DFT results

Calculations on Hf₆MnGe₂ (#189) with DFT (r2SCAN) yield a free-carrier plasma frequency of 2.58 eV, an rms band velocity at the Fermi level of 3.11 ×10⁵ m/s, a resistivity–mean free path product (ρλ) of 23.8 ×10⁻¹⁶ Ω m², a plasma frequency along the direction where it is lowest of 1.62 eV, a maximum Drude plasma frequency of 3.83 eV and a ρ × λ (best axis) of 10.9 ×10⁻¹⁶ Ω m².
With DFT (r2SCAN), we obtain for Zr₆AgZn₅ (#71) a free-carrier plasma frequency of 2.62 eV, an rms band velocity at the Fermi level of 2.95 ×10⁵ m/s, a resistivity–mean free path product (ρλ) of 22.3 ×10⁻¹⁶ Ω m², a plasma frequency along the direction where it is lowest of 2.32 eV, a maximum Drude plasma frequency of 2.78 eV and a ρ × λ (best axis) of 19.9 ×10⁻¹⁶ Ω m².
Calculations on La10Ge3Sb3 (P-62m) with DFT (r2SCAN) yield a free-carrier plasma frequency of 2.12 eV, an rms band velocity at the Fermi level of 2.79 ×10⁵ m/s, a resistivity–mean free path product (ρλ) of 36.6 ×10⁻¹⁶ Ω m², a plasma frequency along the direction where it is lowest of 1.87 eV, a maximum Drude plasma frequency of 2.54 eV and a ρ × λ (best axis) of 29.1 ×10⁻¹⁶ Ω m².
With DFT (r2SCAN), we obtain for ordered YCuSn₀.₅Ge₀.₅ (#156) a free-carrier plasma frequency of 1.89 eV, an rms band velocity at the Fermi level of 4.78 ×10⁵ m/s, a resistivity–mean free path product (ρλ) of 74.4 ×10⁻¹⁶ Ω m², a plasma frequency along the direction where it is lowest of 1.18 eV, a maximum Drude plasma frequency of 2.16 eV and a ρ × λ (best axis) of 59.3 ×10⁻¹⁶ Ω m².
With DFT (r2SCAN), we obtain for RuPt (#59) a free-carrier plasma frequency of 7.04 eV, an rms band velocity at the Fermi level of 5.68 ×10⁵ m/s, a resistivity–mean free path product (ρλ) of 6.06 ×10⁻¹⁶ Ω m², a plasma frequency along the direction where it is lowest of 5.48 eV, a maximum Drude plasma frequency of 7.82 eV and a ρ × λ (best axis) of 4.82 ×10⁻¹⁶ Ω m².
With DFT (r2SCAN), we obtain for TiTa₈Nb₂ (#12) a free-carrier plasma frequency of 5.12 eV, an rms band velocity at the Fermi level of 3.67 ×10⁵ m/s, a resistivity–mean free path product (ρλ) of 7.39 ×10⁻¹⁶ Ω m², a plasma frequency along the direction where it is lowest of 4.31 eV, a maximum Drude plasma frequency of 6.31 eV and a ρ × λ (best axis) of 4.87 ×10⁻¹⁶ Ω m².
With DFT (r2SCAN), we obtain for TaNiRuRh (#47) a free-carrier plasma frequency of 5.07 eV, an rms band velocity at the Fermi level of 4.25 ×10⁵ m/s, a resistivity–mean free path product (ρλ) of 9.19 ×10⁻¹⁶ Ω m², a plasma frequency along the direction where it is lowest of 4.25 eV, a maximum Drude plasma frequency of 5.85 eV and a ρ × λ (best axis) of 6.68 ×10⁻¹⁶ Ω m².
With DFT (r2SCAN), we obtain for Ag6MoF12 (R-3) a free-carrier plasma frequency of 0.57 eV, an rms band velocity at the Fermi level of 0.73 ×10⁵ m/s, a resistivity–mean free path product (ρλ) of 119 ×10⁻¹⁶ Ω m², a plasma frequency along the direction where it is lowest of 0.51 eV, a maximum Drude plasma frequency of 0.60 eV and a ρ × λ (best axis) of 108 ×10⁻¹⁶ Ω m².
With DFT (r2SCAN), we obtain for AgV4S8 (C2/m) a free-carrier plasma frequency of 0.87 eV, an rms band velocity at the Fermi level of 2.01 ×10⁵ m/s, a resistivity–mean free path product (ρλ) of 136 ×10⁻¹⁶ Ω m², a plasma frequency along the direction where it is lowest of 0.58 eV, a maximum Drude plasma frequency of 1.04 eV and a ρ × λ (best axis) of 91.7 ×10⁻¹⁶ Ω m².
With DFT (r2SCAN), we obtain for Nb3Mo4Cr (P4/mmm) a free-carrier plasma frequency of 6.58 eV, an rms band velocity at the Fermi level of 7.15 ×10⁵ m/s, a resistivity–mean free path product (ρλ) of 8.81 ×10⁻¹⁶ Ω m², a plasma frequency along the direction where it is lowest of 5.59 eV, a maximum Drude plasma frequency of 7.02 eV and a ρ × λ (best axis) of 7.84 ×10⁻¹⁶ Ω m².
Calculations on ScNiPdSn (#216) with DFT (r2SCAN) yield a free-carrier plasma frequency of 4.27 eV, an rms band velocity at the Fermi level of 4.89 ×10⁵ m/s and a resistivity–mean free path product (ρλ) of 13.8 ×10⁻¹⁶ Ω m².
Calculations on CaNiAl (Pbcm) with DFT (r2SCAN) yield a free-carrier plasma frequency of 3.49 eV, an rms band velocity at the Fermi level of 4.67 ×10⁵ m/s, a resistivity–mean free path product (ρλ) of 20.4 ×10⁻¹⁶ Ω m², a plasma frequency along the direction where it is lowest of 2.19 eV, a maximum Drude plasma frequency of 4.64 eV and a ρ × λ (best axis) of 12.9 ×10⁻¹⁶ Ω m².
Calculations on Ca₃Ni₂Ge₇ (#65) with DFT (r2SCAN) yield a free-carrier plasma frequency of 4.59 eV, an rms band velocity at the Fermi level of 5.84 ×10⁵ m/s, a resistivity–mean free path product (ρλ) of 14.4 ×10⁻¹⁶ Ω m², a plasma frequency along the direction where it is lowest of 3.08 eV, a maximum Drude plasma frequency of 5.23 eV and a ρ × λ (best axis) of 11.5 ×10⁻¹⁶ Ω m².
With DFT (r2SCAN), we obtain for La2PdAg2 (Amm2) a free-carrier plasma frequency of 3.44 eV, an rms band velocity at the Fermi level of 4.47 ×10⁵ m/s, a resistivity–mean free path product (ρλ) of 19.6 ×10⁻¹⁶ Ω m², a plasma frequency along the direction where it is lowest of 2.91 eV, a maximum Drude plasma frequency of 3.83 eV and a ρ × λ (best axis) of 15.9 ×10⁻¹⁶ Ω m².
With r²SCAN+rVV10, we obtain for Ba2PdP3 (P21/c) a free-carrier plasma frequency of 1.79 eV, an rms band velocity at the Fermi level of 2.67 ×10⁵ m/s, a resistivity–mean free path product (ρλ) of 47.9 ×10⁻¹⁶ Ω m², a plasma frequency along the direction where it is lowest of 1.04 eV, a maximum Drude plasma frequency of 2.29 eV and a ρ × λ (best axis) of 32.3 ×10⁻¹⁶ Ω m².
Calculations on NaCd6F12 (R-3) with DFT (r2SCAN) yield a free-carrier plasma frequency of 2.45 eV, an rms band velocity at the Fermi level of 6.71 ×10⁵ m/s, a resistivity–mean free path product (ρλ) of 57.0 ×10⁻¹⁶ Ω m², a plasma frequency along the direction where it is lowest of 2.39 eV, a maximum Drude plasma frequency of 2.48 eV and a ρ × λ (best axis) of 56.0 ×10⁻¹⁶ Ω m².